With rev-vdW-DF2, we obtain for the reaction Ru(acac)2(CO)2* → Ru(acac)2(CO)* + CO* on Ru(0001) precovered with 5.0 CH3 per nm² (1.59 nm² cell, acac: acetylacetonate) a Ru-C distance in the transition state (breaking bond) of 2.90 Å, a magnitude of the transition state's imaginary frequency (rigid slab) of 72 cm-1, a net Bader charge on the adsorbate in the transition state of -1.31 e and a zero-point correction to the forward barrier of -0.01 eV.